First-principles data

Formula; Space group; System; Method; Result
CaF2; Fm-3m; As on F's site; HSE06; "minimum As–F interatomic distance in charge state +6 1.72 Å; Δr(As) from the lattice site, q = +6 0.00 Å; minimum As–F interatomic distance in charge state +4 1.83 Å; Δr(As) from the lattice site, q = +4 1.81 Å; minimum As–F interatomic distance in charge state +3 1.89 Å; Δr(As) from the lattice site, q = +3 1.91 Å"
rutile MgF2; P42/mnm, #136; As_i center; HSE06; "minimum As–F interatomic distance in charge state +5 1.73 Å; minimum As–F interatomic distance in charge state +3 1.82 Å; minimum As–F interatomic distance in charge state +2 1.89 Å; minimum As–F interatomic distance in charge state +1 1.95 Å; minimum As–F interatomic distance in charge state 0 2.02 Å; minimum As–F interatomic distance in charge state -1 1.90 Å"
rhombohedral AlF3; -; As_Al center; DD-RSH-CAM; "minimum As–F interatomic distance in charge state -2 1.79 Å; Δr(As) from the lattice site, q = -2 1.05 Å; minimum As–F interatomic distance in charge state -3 1.83 Å; Δr(As) from the lattice site, q = -3 1.37 Å; minimum As–F interatomic distance in charge state -4 1.86 Å; Δr(As) from the lattice site, q = -4 1.45 Å"